Computed values

Task: estimate the ωB97M-V/SMD//B3LYP-D4 result for F⁻-induced Ge–H bond scission in the SiGe model cluster GeH(SiH3)F–H in water (3 further explicit waters, etchant at 1 mol/L, associative path) (remark: this method missed its lab check; the change with temperature is unreliable; ωB97M-V's barriers for Ge and SiGe are far above those from measured etch rates).
Answer: ΔG‡(80 °C, largest rise from reactants or any earlier minimum) 156.8 kJ/mol and log10 of the per-bond transition state theory rate in s⁻¹ at 80 °C in 1 M etchant -10.3

Q: What does DFT (r2SCAN) give for R3m-structured InGaZnO4 with 7.7×10²⁰ Si atoms per cubic centimeter in place of 6.25% of its Ga atoms (crystal with Ga and Zn in separate layers, periodic array of neutral dopants, at the undoped r2SCAN lattice, no spin-orbit coupling) (remark: the same calculation in HSE06 missed its lab check)?
A: The theoretical shift in band-gap energy when the undoped host is given as many electrons, balanced by a uniform positive background charge is -0.001 eV, the optical band gap widening (undoped host, same electron concentration, jellium background) is 1.007 eV, the optical mass m_opt with the donors replaced by host atoms and jellium at the same free-electron count is 0.390 m_e and the unscreened ω_p of the jellium-compensated pristine host at equal electron concentration is 1.65 eV.

Q: What does HSE06 on r²SCAN+rVV10 geometries give for ZrO2 in the antipolar orthorhombic phase, space group Pbca (No. 61) (clamped to the polar phase's (111) plane at -1% biaxial strain, in its own lowest orientation) (remark: not checked against measurements)?
A: The offset of the highest occupied level from that of the polar Pca2_1 film, aligned at the anions is -0.13 eV and the ΔE_C relative to the polar Pca21 film (aligned at the anions) is -0.16 eV.

Q: What does transition-state theory on r²SCAN+rVV10 give for the etch step NF3(g) → 2 F (each on 1 Hf) + NF (on 1 O) (NF3 breaking its N-F bond) on a-HfO2 surface, no adsorbates (1.19 nm² cell) (remark: not checked against measurements; one patch of a glass that a learned potential made)?
A: The log10 of the reaction rate per free site (s⁻¹) from the gas at 1 Torr and 600 °C is 4.6.

Q: What does r²SCAN-D4/SMD//B3LYP-D4 give for the cleavage of the Ga–Sb bond by aqueous OH⁻ in the Ga(OH)2(H2O)-SbH2 cluster model of GaSb (3 further explicit waters, etchant at 1 mol/L, hydrolysis) (remark: this method missed its lab check; the change with temperature is unreliable; the metal has fewer neighbors than in many solids, so may react far more easily than its film; the metal may hold too few waters; ωB97M-V's barriers on metals are below measured ones)?
A: The log10 of the per-bond transition state theory rate in s⁻¹ at 80 °C in 1 M etchant is 1.6.

Task: estimate the rev-vdW-DF2//r²SCAN+rVV10 result for the reaction In* + 3 HCl(g) + 2 THF(g) → In vacancy holding 3 H + InCl3(THF)2(g) at a top In atom (originally bonded to 5 O) on pristine bixbyite In2O3(111) surface (1.78 nm² cell) (remark: not checked against measurements).
Answer: overall ΔE per removed atom -2.95 eV

Task: estimate the DFT (r2SCAN) result for a Ga atom (bonded to 4 O; 3.49 Å from the defect) at interstitial H (charge -1; as H on metal; nearest metals Zn at 1.7 Å, In at 1.8 Å, Zn at 2.9 Å, Ga at 3.2 Å and In at 3.4 Å) in amorphous InGaZnO4 cooled from the melt at 270 K/ps (remark: not checked against measurements; a learned potential made the glass; usually not the lowest form at this charge; includes a lasting rearrangement of the glass; without the cell's charged background, about 0.2 eV higher per unit of positive charge; with the core hole its sign may differ).
Answer: Ga 1s XPS binding energy shift (initial-state approximation) referenced to the mean of all Ga sites in the defect-free film -0.14 eV and initial-state chemical shift of the Ga 1s XPS binding energy from the same atom's defect-free value 0.35 eV

Q: What does rev-vdW-DF2//r²SCAN+rVV10 give for the reaction NH2(surface) + HBr(g) → Br(surface) + NH3(g) on restructured amorphous Si3N4 surface bearing NH2 and NH following exchange of 0.9 NH2 per nm² for bromine (1.16 nm² cell) (remark: not checked against measurements; its edge-sharing tetrahedra may be unusually reactive; one patch of a glass that a learned potential made)?
A: The avg. reaction energy, zero to current coverage is -0.49 eV.

Task: estimate the r²SCAN on r²SCAN+rVV10 geometries result for a surface Ir atom (bonded to 9 Ir, and to As of the adsorbate; 1.2 Å below the adsorbate-free surface's top heavy atom) beside intact adsorbed AsH3 on 0.25 ML O(fcc)/Ir(111)-(2×2) (coverage 0.98 per nm²).
Answer: ground-state Bader charge of Ir -0.14 e and net Bader charge of the core-ionized iridium atom, core-hole charge included -0.28 e

Task: estimate the RPBE result for N at the Σ9 (114)[1-10] symmetric tilt grain boundary in bcc Mo (one solute atom per 0.84 nm²) (remark: only its sign in r2SCAN was checked against measurements).
Answer: Rice-Wang change in work of separation per solute atom, solute at its most stable site on either fracture surface (negative if embrittling) -0.78 eV

Q: What does HSE06 on r²SCAN geometries give for an O atom (bonded to 3 Ga; 2.94 Å from the defect) at an O vacancy holding one H (charge +1; as H on metal; the missing O was bonded to 3 Ga; nearest metals Ga at 1.8 Å, Ga at 2.0 Å, Ga at 2.2 Å, Ga at 3.1 Å and Zn at 3.1 Å) in amorphous In-Ga-Zn oxide (In:Ga:Zn = 1:4:1) (remark: such values missed their lab check; a learned potential made the glass)?
A: The C_Q(¹⁷O) is 5.25 MHz.

Task: estimate the detailed balance with unit sticking on optB88-vdW//rev-vdW-DF2 result for chd adsorbed on Ru/Si-terminated CsCl-type RuSi(110) (chd: 1,3-cyclohexadiene) (remark: the same calculation in rev-vdW-DF2 missed its lab check on binding energies).
Answer: log₁₀ of the desorption rate coefficient in s⁻¹ at 200 °C 3.9, log₁₀ of the desorption rate coefficient in s⁻¹ at 300 °C 6.4 and log₁₀ of the desorption rate coefficient in s⁻¹ at 400 °C 8.1

Task: estimate the LAK on r²SCAN geometries result for SiGe (F-43m) with Al on 3.7% of the Si sites (8.7×10²⁰ cm⁻³) (ordered alloy, periodic array of neutral dopants, at the undoped r2SCAN lattice, no spin-orbit coupling) (remark: the same calculation in HSE06 missed its lab check).
Answer: theoretical bandgap shift upon doping, measured between the host-like band edges -0.077 eV

Task: estimate the RPBE on rescaled PBEsol geometries result for a (331) slab of CoSi2 (fluorite structure, unreconstructed, terrace ending in a whole Si-Co-Si layer, vicinal to (111), second lowest-energy edge termination in PBEsol at midway chemical potentials, whose least coordinated atom is Si with 4 neighbours, with 1 more Si atom per period than the crystal and its terraces would have) (remark: not checked against measurements).
Answer: electron work function 5.08 eV

Task: estimate the LAK on r²SCAN geometries result for an O atom (bonded to 2 In and 1 Ga; 3.21 Å from the defect) at an O vacancy (charge 0; the missing O was bonded to 2 In and 1 Ga; nearest metals In at 1.5 Å, In at 1.8 Å, Ga at 1.9 Å, Ga at 3.5 Å and In at 3.6 Å) in amorphous ternary oxide containing indium and gallium in a mole ratio of 2 to 1 (remark: such values missed their lab check; a learned potential made the glass).
Answer: C_Q(¹⁷O) 4.61 MHz

Task: estimate the r²SCAN+rVV10 result for pseudomorphic Co on Mo(100) (3 monolayers) (remark: the slab's magnetism may be an artefact).
Answer: E_vac − E_F 4.43 eV, minimum first-layer–substrate Mo distance 2.63 Å, average Bader charge of the first-layer atoms -0.16 e, absolute Hirshfeld spin moment per atom of the top layer 2.27 μ_B and d-band centre of the outermost atomic layer, referenced to the Fermi energy -2.18 eV